Computed values

r2SCAN+rVV10 gives the reaction SiF4(g) → SiF3* + F* (dissociative adsorption; SiF3 goes to the Si atom and F to the C atom) at an atom of a step's edge and the lower terrace's nearest (bare Si and bare C) on otherwise H-terminated 4H-SiC(000-1) with bilayer steps (2.62 nm² surface cell) (remark: this method missed its lab check on barriers; a barrierless path may exist; a lower path may exist) an E_a (relative to the adsorbed state) of 1.00 eV, a ΔE‡ measured from the infinitely separated reactants of 0.68 eV, a reverse activation barrier E_a(rev) of 1.27 eV and an overall reaction barrier, maximum energy rise from any state to a subsequent state of 1.00 eV. LC-ωPBE-D3(BJ)/SMD//B3LYP-D4 gives aqueous Si–Ge hydrolysis (cluster: Si(OH)3-GeH3, model for: SiGe, reagent: H2O, assisting species: H3PO4) (3 additional explicit water molecules, 1 M etchant, associative mechanism) (remark: this method missed its lab check) a Gibbs free energy of the product complex relative to the separated reactants at 25 °C of -65.6 kJ/mol. rev-vdW-DF2 predicts that the elementary step Al(N(CH3)2)3(ads) → Al(N(CH3)2)2(ads) + N(CH3)2(ads) on Cl-precovered RuAl(100) (Al termination, 5.0 Cl nm⁻²) (surface cell area 1.61 nm²) (remark: the layer rearranges into a higher form than its reference, and a lower one may exist) has a d_TS(Al-N), breaking bond of 2.83 Å, an absolute value of the transition-state imaginary frequency, frozen slab of 159 1/cm, a net atomic Bader charges summed over the adsorbate in the transition state of -0.29 e and an E_ZPE(TS) − E_ZPE(IS) of -0.04 eV. RPBE//rev-vdW-DF2 predicts that the reaction Ru(acac)3(g) + 23/2 O3(g) → Ru(s) + 15 CO2(g) + 21/2 H2O(g) (acac: acetylacetonate) (remark: this method missed its lab check, putting depositions too far uphill) has a reaction energy without zero-point or thermal corrections of -88.16 eV, a free energy change of the reaction at 200 °C, 1 bar of each gas of -96.54 eV, a free energy change of the reaction at 300 °C, 1 bar of each gas of -98.35 eV and a free energy change of the reaction at 400 °C, 1 bar of each gas of -100.13 eV. optB86b-vdW on r2SCAN geometries gives Zn hopping between interstitial positions in Zr (space group P6_3/mmc, No. 194) (remark: not checked against measurements; a lower path may be missing; activation energies built on it missed their lab check) an E_m (3D) of 0.23 eV. DFT (r2SCAN) predicts that Pd migration by the vacancy mechanism in HfC (space group Fm-3m) (on Hf's site, paired with a vacancy of Hf) (remark: not checked against measurements; a lower path may be missing; activation energies built on it missed their lab check) has an E_m (3D) of 5.64 eV and a maximum saddle-point energy of the dopant-moving jumps, with the lowest dopant–vacancy pair as zero of 3.64 eV. LAK on r2SCAN geometries gives a Zn atom (bonded to 4 O; 3.48 Å from the defect) at an O vacancy with one H 3.7 Å away (charge -1; as H on metal; the missing O was bonded to 2 Ga and 1 Zn; the metals nearest to the vacant site are Zn at 1.4 Å, In at 1.9 Å, Zn at 2.3 Å, Ga at 3.0 Å and Zn at 3.3 Å) in amorphous oxide with a metal composition of In:Ga:Zn = 1:1:2 (remark: such values missed their lab check; a learned potential made the glass; metals trap two of the electrons, and in HSE06 such forms are almost never as stable as charge +1) a ⁶⁷Zn NQCC (C_Q) of -15.8 MHz. DFT-PBEsol predicts that Ge on Fe's site in bcc Fe (space group Im-3m) (remark: the same calculation in RPBE missed its lab check) has an elastic dipole P, with P_ij = P δ_ij (positive for expansion of the host) of 3.0 eV. rev-vdW-DF2 gives the band of the torsion of OH bonded to Si (mixed with the motion of the slab's own bonds; the highest in wavenumber of 3 such; one mode per cell) at the reacting site after the step Si-O-H* + HfCl4 → Si-O-HfCl3* + HCl (earlier: SiCl4 binds at O-H and loses Cl as HCl, then H2O replaces the grafted group's Cl with OH, releasing HCl (three times)) on α-cristobalite SiO2(101) with a single-silanol density of 4.9 nm⁻² (cell area 1.6 nm²) (remark: such values missed their lab check in r2SCAN+rVV10; the product may have lower forms; less sure, as it couples to atoms that were held) a harmonic vibrational frequency of 767 1/cm. r2SCAN+rVV10//rev-vdW-DF2 predicts that CH3OH on Ir(100) (remark: the same calculation in rev-vdW-DF2 missed its lab check on binding energies) has a harmonic free energy of adsorption at 10 Pa and 200 °C of 0.26 eV, a harmonic free energy of adsorption at 10 Pa and 300 °C of 0.50 eV and a harmonic free energy of adsorption at 10 Pa and 400 °C of 0.73 eV. DFT (r2SCAN) gives a V_O–H complex near the a-Al2O3/β-Ga2O3(-201) interface (in the amorphous Al2O3, 5.0 Å away from interface 1) (remark: one site in one model; a lower structure may be missing; not checked against measurements) a binding energy (positive if bound) relative to a free H atom (Fermi level at the CBM of β-Ga2O3) of 2.73 eV. DFT (r2SCAN) gives Si at the Hf position next to Ta at the Hf position in HfZrO4 (space group Pc, No. 7) (defect with net charge -1 in the polar orthorhombic polymorph, (001) planes occupied alternately by hafnium and zirconium) (remark: such values missed their lab check, which had only other elements) a Zr 3d XPS binding energy shift from the pristine host (initial-state approximation, one atom 2.8 Å away from the defect center) of -0.03 eV, a Hf 4f XPS binding energy shift from the pristine host (initial-state approximation, one atom 4.3 Å away from the defect center) of -0.50 eV, a zirconium 3d initial-state core-level shift (CLS) in binding energy with respect to the pristine crystal, for the one atom with the lower value among 2 inequivalent types 5.2 Å from the center of the defect of -0.37 eV and an initial-state Zr 3d core-level binding energy shift relative to the pristine crystal for an atom 5.2 Å from the defect center (higher value of 2 inequivalent site types at that distance) of -0.26 eV. PBE0-D3(BJ)/SMD//B3LYP-D4 gives the scission by HF(aq) with HCl(aq) of the Si–N bond in the Si(OH)3-NHSi(OH)3 cluster model of SiN_x (3 extra explicit H2O, [preassociated etchant] = 1 M, associative mechanism) (remark: this method missed its lab check; the change with temperature is unreliable; ωB97M-V's Si-N barriers are far below those from measured etch rates) a common logarithm of the transition-state theory (TST) rate per bond per second with 1 molar pre-associated etchant at 80 °C of 8.7. rev-vdW-DF2 predicts that the reaction Ni(CH2CHCH2)2* → Ni(CH2CHCH2)(CH2CCH2)* + H* on Ni-terminated δ-Ni2Si(100) (axes b < a < c) precovered with 8.6 SiCl per nm² (1.05 nm² cell) (remark: this method missed its lab check on clean surfaces' barriers; the surface itself rearranges; the layer rearranges into a lower form than its reference; an adsorbed state may be short-lived; the layer has a lower arrangement that the search missed; the layer rearranges into a higher form than its reference, and a lower one may exist; the barrier may be too low, as DFT didn't follow the whole path) has a reverse barrier referenced to the products adsorbed separately of 3.17 eV. DFT-PBEsol gives P42/nmc tetragonal ZrO2 containing 3.12% barium and 3.12% molybdenum on the metal sites (unstressed, disorder represented by a single Zr30BaMoO64 quasirandom cell) (remark: not checked against measurements) a shortest edge length of the pseudo-cubic unit cell of 5.095 Å, an intermediate axis length of the pseudocubic unit cell of 5.109 Å and a longest edge of the pseudocubic cell of 5.217 Å. hybrid DFT (HSE06) predicts that Ba at the Li position in ferroelectric LiTaO3 (space group R3c, No. 161) (μ_i = μ_i(pure element) for every species) (remark: a lower state may be missing; not checked against measurements) has a defect formation energy at mid-gap of 0.17 eV, a preferred defect charge q with the electron chemical potential at mid-gap of 1 e and a defect formation energy ΔH_D,q (q = +1, E_F = E_V) of -2.54 eV. r2SCAN on r2SCAN+rVV10 geometries gives a C atom (in C4H12NSi; bonded to 3 H and C; one of 2 alike) of the adsorbed product of the step Si-H* + SiH2(NEt2)2 → Si-SiH2(NEt2)* + HNEt2 on H-terminated Si0.5Ge0.5(100)-(2×1) (one H per dimer atom) (adsorbed at a surface density of 0.82 × 10¹⁴ per cm²) (remark: one random arrangement of the alloy; the product may have lower forms) a ground-state Bader charge of C of -0.01 e, a Bader charge on core-ionised C, counting the hole's positive charge of -1.10 e and a Bader electron gain ΔN of the adsorbate in response to core ionization (overestimates the transferred charge) of 0.32. r2SCAN+rVV10 gives a 5-atom Zn nanocluster on the CH3-capped Si(111) surface, one CH3 per top Si atom (best structure from the search, no reaction with the substrate) (remark: this method missed its lab check) an energy released per atom when isolated adatoms aggregate into the cluster (positive if exothermic) of 0.33 eV, an E_detach (one atom to an isolated adatom) of 0.33 eV, a formation energy per metal atom (reference: bulk metal) of 1.25 eV, a cohesive energy per atom of the adsorbed cluster, including its bonding to the surface, vs. free atoms (positive = bound) of 0.44 eV and a binding energy relative to separate adsorbed clusters of 3 and 2 atoms (positive if bound) of 0.99 eV. ωB97X-D3(BJ) predicts that the association complex formed by Mo(CH2CHCH2)4 and AlH3 in the gas phase before they exchange ligands to yield MoH(CH2CHCH2)3 and AlH2(CH2CHCH2) (multiplicity: singlet) has a r(Al–C) for the bond made in the reaction of 2.48 Å and a Mayer bond order of the Al–C bond formed in the reaction of 0.40. HSE06 on r2SCAN+rVV10 geometries gives ZrO2:Ce (Pca2₁, Ce on 6.25% of cation sites) (ε_xx = ε_yy = +3% referred to the polar phase's (001) plane, this phase's own lowest-energy orientation, one SQS realization, Zr30Ce2O64) (remark: not checked against measurements) a theoretical VBM–CBM gap (counting any defect levels) of 3.87 eV. RPBE on rescaled r2SCAN geometries predicts that I bound to the Al vacancy in TiAl3 (space group I4/mmm, No. 139) (symmetry-distinct Al site of lowest energy, 4 I–Ti and 8 I–Al contacts, vacancy creation included, I via conversion of HI to H2, elemental Al reservoir) (remark: not checked against measurements) has an E_sol (no ZPE) of 2.49 eV and a heat of solution with the ZPE correction calculated in r2SCAN of 2.51 eV. TASK gives a missing Si atom near the SiO2/4H-SiC(1-100) interface (at a depth of 5.6 Å in the 4H-SiC from interface 2, site bound to 4 C) (remark: one site in one model; the defect moves or rebonds away from this site; the same calculation in HSE06 missed its lab check) an effective correlation energy U_eff at charge state +1 of 0.85 eV, an effective correlation energy U_eff at charge state 0 of -0.98 eV and an effective correlation energy U_eff at charge state -1 of 1.14 eV. DFT (r2SCAN) predicts that an O atom (bonded to 1 In and 2 Ga; 3.43 Å from the defect) at interstitial H (charge +1; as a hydroxyl; nearest metals Ga at 2.3 Å, Ga at 2.5 Å, Ga at 2.5 Å, Ga at 2.7 Å and Ga at 3.2 Å) in amorphous indium gallium oxide with an atomic In:Ga ratio of 1:5 (remark: not checked against measurements; a learned potential made the glass; without the cell's charged background, about 0.2 eV higher per unit of positive charge; with the core hole its sign may differ) has an initial-state chemical shift of the O 1s binding energy from its mean in the defect-free film of -0.54 eV and an O 1s BE shift (initial state only, same atom, defective minus pristine) of 0.04 eV. hybrid DFT (HSE06) gives Rh at the Ga position in GaN (charge -1, spin 3/2, about C3v symmetry, nucleus: N with 3 Ga at 1.90 Å and 1 Rh at 2.13 Å, 2.13 Å from the atom with the most spin, mean of 4 alike) a spin-up minus spin-down p occupation in the atom's PAW sphere of 0.092 electrons. r2SCAN+rVV10 gives a parallel bilayer of CdI2 with its upper layer shifted 5/12 of the cell's long diagonal from AbC CaB stacking (A/B/C lettering from the lowest plane up, upper case for anions, AbC AbC at a shift of 1/3) (remark: not checked against measurements) a stacking energy relative to AbC AbC of 8.93 meV per unit cell and an interlayer distance between facing atomic planes of 3.573 Å. rev-vdW-DF2 predicts that an ordered monolayer of the phosphonic acid C18H39O3P (R-PO(OH)2 → RPO3H* + ½ H2, R = octadecyl) on pristine (111) facet of Ni (surface density 3.85 molecules per nm², 1 in each cell) (remark: this kind of calculation missed its lab check; such tilts were far too large) has a cant angle of the chains from the surface normal of 47 °. rev-vdW-DF2 predicts that an individual antimony adatom on the surface of monolayer 1T-HfS2 (remark: not checked against measurements) has an E_b of the adatom relative to the free atom (negative = bound) of -0.783 eV. DFT-PBEsol predicts that the band of the antisymmetric C-H stretch of CH3 bonded to O (4 modes per cell) at the reacting site after the step N-H* + Si(nPr)(OMe)3 → N-Si(nPr)(OMe)2* + MeOH on (0001) surface of β-Si3N4 bearing 6.0 NH2 and 6.0 NH per square nanometer (cell area 1.5 nm²) (remark: the product may have lower forms) has a mean bond distance of the stretching bonds of 1.106 Å. r2SCAN+rVV10 gives the reaction B-N + CH3OH → B-OCH3 + H-N of one molecule with one B-N bond in a-SiBCN (8 at.% H, Si28B24N54C8H10 supercell) (representative site, bond length 1.51 Å, first shell of attacked B: 2 N + 1 C, first shell of leaving N: 1 B + 2 Si at 124° and 140° to the bond) (remark: this method missed its lab check on reaction energies; the glass is a bond-switching model; this glass's gap and easiest reactions may be those of defects; the attacked bond doesn't fully break) a ΔE_r with respect to the isolated gas molecule and the empty glass host (exothermic if < 0) of 0.04 eV. r2SCAN with semicore states predicts that an O atom (bonded to 4 Zn at 1.92 to 2.10 Å) in amorphous oxide with a metal composition of In:Ga:Zn = 1:3:6 (melt-quench model no. 5, without defects) (remark: such values missed their lab check; a learned potential made the glass) has a ¹⁷O quadrupolar coupling constant C_Q of -1.63 MHz. DFT (r2SCAN) gives an O vacancy occupied by a single H atom in amorphous In-Al-Zn-O (In:Al:Zn = 3:1:2) (charge 0, H coordinated by 2 Al (1.62 Å, 1.87 Å), nearest-neighbour O of H at 2.42 Å) (remark: a learned potential made the glass) a QTAIM charge of H of -0.81 e. r2SCAN+rVV10 predicts that initially bare tetragonal SrTiO3(001), SrO-ended, after replacing 14.9 O per nm² by S (1.21 nm² cell) (remark: a rebuilt layer, which a real surface needn't reach; the slab may be too thin) has a ⟨q_Bader⟩ before modification, surface Ti sites taking up 1 added S of 2.32 e, a mean Bader charge of surface Ti bonded to 1 added S, after modification of 2.22 e, an initial mean bond distance to back-bonded O neighbours, intact bonds, for surface Ti that takes up 1 added S of 1.948 Å and an avg. Ti-O back bond length, modified surface, intact bonds, surface Ti with 1 added S of 1.927 Å.